DFT results

* Hf5ZrS2Se10 (P1): HSE06+D3 mixing enthalpy with respect to P31m Zr3SSe5 and P31m Hf3SSe5 0.430 meV per atom